Calculated properties

[vdW-DF-cx] NiCuZn2 (space group Pmmm), +2.4% biaxial strain in the (010) plane, other dimensions held: wavenumber of the lowest-lying optical phonon at the Brillouin zone centre (negative if imaginary) = 145.3 1/cm
[LDA] Pb2ZrTiO6 (space group P4/mmm), at 9 GPa: V/N = 12.3 A^3/atom
[HSE06] SnSiSSe3, atomically thin sheet (remark: doubtful): ionization energy = 6.10 eV
[PET-OMat-S+D3(BJ) (machine-learned potential)] Zn2SSe (space group P-4m2), +2.4% biaxial strain in the (110) plane (remark: without LO-TO splitting): highest phonon wavenumber at q = 0 (without LO–TO splitting) = 281 1/cm
[PBEsol] TiGeSi (space group Fdd2), +1.5% uniaxial strain along [010]: maximum distance from Si to its first-shell neighbors = 2.810 angstrom, average Poisson strain = -0.237 %
[r2SCAN] Heusler ScCu2In (space group Fm-3m) (remark: doubtful: it includes the strain energy of another functional's geometry): ΔHf = -0.36 eV per atom
[LDA] Fe3Pb2 (space group R-3m): magnetic moment = 1.31 Bohr magnetons per atom
[AM05] Ta2NbMoP4 (space group P3m1): density of states N(E) averaged over approximately EF ± 0.2 eV = 0.314 states/eV per atom